Calculated properties

- double perovskite Ba2MgWO6 [Fm-3m]: G0W0@r2SCAN calculated excess of the least direct gap over the band gap by G0W0, before the exciton 0.06 eV